formula & system & theory & remark & result \\
\hline
isolated Co⁰–Re⁰ atom pair & lowest-energy state found, with respect to the isolated atoms & scalar-relativistic r2SCAN & not checked against measurements & interaction energy (0.7 Å apart) 708.7 eV; interaction energy (0.8 Å apart) 393.4 eV; interaction energy (0.9 Å apart) 225.6 eV \\
isolated V⁰–Au⁰ atom pair & lowest-energy state found, with respect to the isolated atoms & scalar-relativistic CCSD(T) & not checked against measurements; less sure, as one determinant describes the pair poorly & interaction energy (1.5 Å apart) 15.48 eV \\